CoPtZn2 (space group Fm-3m), (110) surface, 6.2 Å film by PET-OMat-S (machine-learned potential) => surface energy 1.41 J/m2
KBaSb (space group F-43m), (110)-oriented surface, t<sub>film</sub> = 8.6 Å by PBEsol => surface energy 0.37 J/m2
V<sub>5</sub>Co (space group Cmmm), (010)-oriented surface, t<sub>film</sub> = 18.3 Å by HSE06 (remark: doubtful: it includes the strain energy of another functional's geometry) => surface energy 3.25 J/m2
orthorhombic MnNiGe (space group Pnma), (010)-oriented surface, t<sub>film</sub> = 5.4 Å by r2SCAN => surface energy 1.70 J/m2
SrYCuSe<sub>3</sub> (space group P2<sub>1</sub>/m), (010)-oriented surface, t<sub>film</sub> = 8.1 Å by PET-OMat-S (machine-learned potential) => surface energy 0.61 J/m2
calcium peroxide (space group Pna2<sub>1</sub>), (100)-oriented surface, t<sub>film</sub> = 14.0 Å by PBEsol+D3(BJ) (remark: doubtful: it includes the strain energy of another functional's geometry) => surface energy 1.62 J/m2
Ta<sub>4</sub>NiP (space group P4/mcc), (101)-oriented surface, t<sub>film</sub> = 5.7 Å by HSE06 (remark: doubtful: it includes the strain energy of another functional's geometry) => surface energy 2.73 J/m2
YTaGe (space group P4/nmm), (100)-oriented surface, t<sub>film</sub> = 6.0 Å by SevenNet-0 (machine-learned potential) => surface energy 1.50 J/m2
TiRuRhZn (space group P4mm), (110) surface, 8.6 Å film by HSE06 (remark: doubtful: it includes the strain energy of another functional's geometry) => surface energy 2.31 J/m2
BaCaCuO3 (space group C2/m), (100) surface, 12.4 Å film by SevenNet-l3i5 (machine-learned potential) => surface energy 0.48 J/m2
polonium (space group R-3m), (10-10)-oriented surface, t<sub>film</sub> = 9.6 Å by PET-MAD-S 1.6 (machine-learned potential) => surface energy 0.31 J/m2
Sc<sub>2</sub>RuGeSi (space group C2/m), (010)-oriented surface, t<sub>film</sub> = 8.1 Å by HSE06 (remark: doubtful: it includes the strain energy of another functional's geometry) => surface energy 2.18 J/m2